{"compound": "the reaction AlH(CH2CHCH2)* → Al(CH2CHCH2)* + H* on Al-terminated NiAl(100)", "method": "r²SCAN+rVV10//rev-vdW-DF2", "remark": "the same calculation in rev-vdW-DF2 missed its lab check", "activation barrier from the adsorbed reactant [eV]": 0.47}
{"compound": "SiH3Cl* → SiH3* + Cl* step on Si-terminated CoSi2(111) at a 1,4-diisopropyl-1,4-diazabutadiene (iPr-dad) precoverage of 0.7 nm⁻²", "system": "1.49 nm² cell, iPr-dad: 1,4-diisopropyl-1,4-diazabutadiene", "method": "rev-vdW-DF2", "remark": "this method missed its lab check on clean surfaces' barriers", "activation barrier from the adsorbed reactant [eV]": 0.81, "reverse activation barrier from the separately adsorbed products [eV]": 1.65, "energy of the transition state relative to the gas-phase reactant [eV]": 0.41}
{"compound": "SiBr2Cl2* dissociation to SiBr2Cl* + Cl* over Si-terminated HfSi(210) (lattice constants b < c < a)", "method": "optB88-vdW//rev-vdW-DF2", "remark": "the same calculation in rev-vdW-DF2 missed its lab check; the saddle is mainly another motion than the bond's breaking", "activation barrier from the adsorbed reactant [eV]": 0.28, "energy of the transition state relative to the gas-phase reactant [eV]": -0.64}
{"compound": "SiH4* scission to SiH3* + H* on Si-terminated PtSi (011) (axis convention b < a < c) precovered by 6.3 Cl nm⁻²", "system": "supercell area of 1.58 nm²", "method": "r²SCAN+rVV10//rev-vdW-DF2", "remark": "the same calculation in rev-vdW-DF2 missed its lab check on clean surfaces' barriers; the surface itself rearranges", "activation barrier from the adsorbed reactant [eV]": 0.38, "reverse activation barrier from the separately adsorbed products [eV]": 0.61, "energy of the transition state relative to the gas-phase reactant [eV]": 0.20}
{"compound": "the reaction CH3CH2CH2C* → CH3CH2CHC* + H* on Al/Cu-terminated η2-CuAl(001) (axes b < c < a)", "method": "optB88-vdW//rev-vdW-DF2", "remark": "the same calculation in rev-vdW-DF2 missed its lab check", "activation barrier from the adsorbed reactant [eV]": 1.12}
{"compound": "SiBrN(CH3)2(ads) → N(CH3)2(ads) + SiBr(ads) on C49-TiSi2(021) (Si termination, a < c < b)", "method": "rev-vdW-DF2", "remark": "this method missed its lab check", "activation barrier from the adsorbed reactant [eV]": 0.27}
{"compound": "elementary step Mo(PF3)5* + * → Mo(PF3)4* + PF3* on Si-terminated Mo5Si3(110)", "method": "r²SCAN+rVV10//rev-vdW-DF2", "remark": "the same calculation in rev-vdW-DF2 missed its lab check", "activation barrier from the adsorbed reactant [eV]": 0.62}
{"compound": "reaction Rh(C2H4)2(Cp)* → Rh(C2H4)2* + (Cp)* on Rh(100)", "method": "r²SCAN+rVV10//rev-vdW-DF2", "remark": "the same calculation in rev-vdW-DF2 missed its lab check; an adsorbate's ring lies on the surface, and has nearly left its metal; the barrier may be too low, as DFT didn't follow the whole path", "activation barrier from the adsorbed reactant [eV]": 0.25}
{"compound": "reaction Al(CH3CH(CH2)CH3)2* → Al(CH3CH(CH2)CH3)* + CH3CH(CH2)CH3* on Al/Cu-terminated θ-CuAl2(101)", "method": "r²SCAN+rVV10//rev-vdW-DF2", "remark": "the same calculation in rev-vdW-DF2 missed its lab check", "activation barrier from the adsorbed reactant [eV]": 0.35}
{"compound": "dissociation of adsorbed HCl into adsorbed Cl and H on the Al-terminated (110) surface of D0₂₃-type ZrAl3", "method": "r²SCAN+rVV10//rev-vdW-DF2", "remark": "the same calculation in rev-vdW-DF2 missed its lab check", "activation barrier from the adsorbed reactant [eV]": 0.10, "energy of the transition state relative to the gas-phase reactant [eV]": -0.15}
{"compound": "the reaction SiH3CH3* → CH3* + SiH3* on Si-terminated MnP-type RhSi(011) (axes b < a < c) precovered with 8.8 CH3 per nm²", "system": "1.58 nm² cell", "method": "RPBE//rev-vdW-DF2", "remark": "the layer rearranges into a lower form than its reference; the layer has a lower arrangement that the search missed; counts from the reactant's rearranged layer; the top may be too high, as its layer is in a higher form than the reactant's; the search may have missed a lower arrangement of the layer; only an estimate, as no saddle converged; the reactant is unbound in this method, so this means little", "activation barrier from the adsorbed reactant [eV]": 4.29}
{"compound": "elementary step Mo(NH3)I2* → Mo(NH3)I* + I* on β-Mo2N(001) (Mo/N termination)", "method": "RPBE//rev-vdW-DF2", "remark": "the saddle has no imaginary mode on a rigid slab; the saddle is mainly another motion than the bond's breaking", "activation barrier from the adsorbed reactant [eV]": 0.03}
{"compound": "reaction Ir(MeCp)(chd)* → Ir(MeCp)* + chd* on Ir(111) precovered with 5.6 CO per nm²", "system": "1.61 nm² cell, chd: 1,3-cyclohexadiene", "method": "r²SCAN+rVV10//rev-vdW-DF2", "remark": "the same calculation in rev-vdW-DF2 missed its lab check on clean surfaces' barriers; includes a transfer of charge that depends on the cell, and is probably overstated; DFT didn't follow the whole path", "activation barrier from the adsorbed reactant [eV]": 0.61}
{"compound": "adsorbed SiH4 → adsorbed SiH3 + adsorbed H on Ni/Si-terminated NiSi(111) bearing 1.9 Me-amd ligands per nm²", "system": "1.54 nm² cell, Me-amd: N,N'-dimethylacetamidinate", "method": "optB88-vdW//rev-vdW-DF2", "remark": "the same calculation in rev-vdW-DF2 missed its lab check on clean surfaces' barriers; an adsorbed state may be short-lived; the search may have missed a lower arrangement of the layer", "activation barrier from the adsorbed reactant [eV]": 0.54}
{"compound": "reaction Ni(EtCp)2* → Ni(EtCp)* + (EtCp)* on Al-terminated Ni2Al3(10-11)", "method": "optB88-vdW//rev-vdW-DF2", "remark": "the same calculation in rev-vdW-DF2 missed its lab check; DFT didn't follow the whole path; the saddle is mainly another motion than the bond's breaking", "activation barrier from the adsorbed reactant [eV]": 0.87, "energy of the transition state relative to the gas-phase reactant [eV]": -1.33}
{"compound": "the reaction Al(CH3)3* → Al(CH3)2* + CH3* on Al-terminated RuAl(100) precovered with 14.9 F per nm²", "system": "1.07 nm² cell", "method": "rev-vdW-DF2", "remark": "this method missed its lab check on clean surfaces' barriers; the surface itself rearranges", "activation barrier from the adsorbed reactant [eV]": 0.51, "reverse activation barrier from the separately adsorbed products [eV]": 1.17}
{"compound": "the reaction CH3OH* → CH3* + OH* on Ru(0001) precovered with 1.3 (Cp) per nm²", "system": "1.59 nm² cell", "method": "optB88-vdW//rev-vdW-DF2", "remark": "the same calculation in rev-vdW-DF2 missed its lab check on clean surfaces' barriers; a structure isn't fully relaxed; a lower path, on which other bonds change too, may exist", "activation barrier from the adsorbed reactant [eV]": 1.48, "reverse activation barrier from the separately adsorbed products [eV]": 2.30, "energy of the transition state relative to the gas-phase reactant [eV]": 0.76}
{"compound": "dissociation of adsorbed (CH3)3CNH2 into adsorbed (CH3)3CNH and H on O-precovered Mo(110) (10.7 O atoms per nm²)", "system": "supercell area of 1.12 nm²", "method": "rev-vdW-DF2", "remark": "this method missed its lab check on clean surfaces' barriers; the layer has a lower arrangement that the search missed; the barrier may be too high, as the path starts above the reactants' lowest state; the layer rearranges into a higher form than its reference, and a lower one may exist", "activation barrier from the adsorbed reactant [eV]": 1.36, "energy of the transition state less that on the clean surface, both relative to the gas [eV]": 0.58}
{"compound": "reaction Ni(CH2CHCH2)2* → Ni(CH2CHCH2)(CH2CHCH)* + H* on Ni-terminated δ-Ni2Si(100) (axes b < a < c) precovered with 2.9 CH2CHCH2 per nm²", "system": "supercell area of 1.05 nm²", "method": "r²SCAN+rVV10//rev-vdW-DF2", "remark": "the same calculation in rev-vdW-DF2 missed its lab check on clean surfaces' barriers; the layer rearranges into a higher form than its reference, and a lower one may exist", "activation barrier from the adsorbed reactant [eV]": 0.68, "energy of the transition state relative to the gas-phase reactant [eV]": -0.34}
{"compound": "the reaction SiH3N(CH3)2* → SiH2N(CH3)2* + H* on Si-terminated TaSi2(10-12) precovered with 17.7 Ta per nm²", "system": "1.53 nm² cell", "method": "rev-vdW-DF2", "remark": "this method missed its lab check on clean surfaces' barriers; an adsorbed state may be short-lived; it may split as it lands; the layer has a lower arrangement that the search missed", "activation barrier from the adsorbed reactant [eV]": 0.16}
{"compound": "P-transfer step from adsorbed PCH3 to the Cu(111) surface, PCH3* → CH3* + P*", "method": "rev-vdW-DF2", "remark": "this method missed its lab check", "activation barrier from the adsorbed reactant [eV]": 1.27}
{"compound": "reaction TiCpCl3* → TiCpCl2* + Cl* on Si/Ti-terminated Ti5Si3(0001)", "method": "r²SCAN+rVV10//rev-vdW-DF2", "remark": "the same calculation in rev-vdW-DF2 missed its lab check; run without spin, with rev-vdW-DF2's change with spin added; the program warned about an electronic state; the path may rise further; it probably has a faster way to split; only an estimate, as no saddle converged", "activation barrier from the adsorbed reactant [eV]": 0.01, "energy of the transition state relative to the gas-phase reactant [eV]": -2.68}
{"compound": "surface reaction Si3H8* → SiH3SiH2* + SiH3* over Si-terminated tetragonal MoSi2(112) pre-covered by 2.4 adsorbed (CH3)3CN per square nanometre", "system": "supercell area of 1.65 nm²", "method": "optB88-vdW//rev-vdW-DF2", "remark": "the same calculation in rev-vdW-DF2 missed its lab check on clean surfaces' barriers; the barrier may be too high, as the path starts above the reactants' lowest state; the layer rearranges into a higher form than its reference, and a lower one may exist; only an estimate, as no saddle converged", "activation barrier from the adsorbed reactant [eV]": 1.61, "reverse activation barrier from the separately adsorbed products [eV]": 2.22, "energy of the transition state relative to the gas-phase reactant [eV]": 1.04}
{"compound": "SiH3N(CH3)2* → SiH2N(CH3)2* + H* on Cl-precovered, Si-terminated Mo3Si(110) (8.9 Cl/nm²)", "system": "supercell area of 1.35 nm²", "method": "r²SCAN+rVV10//rev-vdW-DF2", "remark": "the same calculation in rev-vdW-DF2 missed its lab check on clean surfaces' barriers; the layer rearranges into a higher form than its reference, and a lower one may exist", "activation barrier from the adsorbed reactant [eV]": 1.69, "energy of the transition state relative to the gas-phase reactant [eV]": 1.17}
{"compound": "reaction cyclo[CH2CH2CHCHCH]* → CpH* + H* on Si-terminated ZrSi2(021) (axes c < a < b)", "method": "rev-vdW-DF2", "remark": "this method missed its lab check", "activation barrier from the adsorbed reactant [eV]": 1.10}
{"compound": "breakdown of surface-bound CH2NH2 to adsorbed CH2 and NH2 fragments on (010)-oriented ScSi (Sc/Si surface termination, unit cell edges c < a < b)", "method": "rev-vdW-DF2", "remark": "this method missed its lab check", "activation barrier from the adsorbed reactant [eV]": 1.23}
{"compound": "cyclo[CH2CH2CH2CH2CH2CH2CHCH]* → cyclo[CH2CH2CH2CHCH2CH2CHCH]* + H* on Pt(111)", "method": "optB88-vdW//rev-vdW-DF2", "remark": "the same calculation in rev-vdW-DF2 missed its lab check", "activation barrier from the adsorbed reactant [eV]": 1.06, "energy of the transition state relative to the gas-phase reactant [eV]": -0.77}